With DFT-r2SCAN, we obtain for K₂SrP₂O₇ (P2₁/c) a maximum polar LO phonon wavenumber of 1208 1/cm.